Mo_2 cluster on β-Si3N4(10-10) with 4.5 NH2 and 4.5 NH groups per nm², lowest flat-lying form
functional: r2SCAN+rVV10
remark: may include a change of the surface itself; the flat form isn't level
shortest Mo-Mo distance in the cluster: 2.02 Å
d_min(N_surf): 2.38 Å
Q_Bader of the cluster: 0.09 e
Hirshfeld-partitioned net spin moment on the supported cluster: 0.2 Bohr magnetons
cluster/support interaction energy with the isolated cluster kept at its adsorbed geometry (positive for attraction): 1.66 eV